Simulation summary

At the r2SCAN meta-GGA level, Mg on Ga's site with added H near the interface of Al2O3 on GaN(0001) (3.5 Å deep in GaN, interface 1, Ga-face (0001) GaN/Al<sub>2</sub>O<sub>3</sub>) (remark: one site in one model; its depth differs with its charge; not checked against measurements) shows an E<sub>b</sub>,H (positive if bound) w.r.t. interstitial H 5.1 Å into GaN at E<sub>F</sub> = E<sub>V</sub>(GaN) of 1.34 eV, an E<sub>b</sub> (positive = bound) vs. H_i at 5.1 Å depth in GaN, E<sub>F</sub> = (E<sub>V</sub> + E<sub>C</sub>)/2 of GaN of 1.34 eV and a binding energy (positive if bound) relative to interstitial H 5.1 Å into the GaN, Fermi level at the CBM of GaN of 1.12 eV.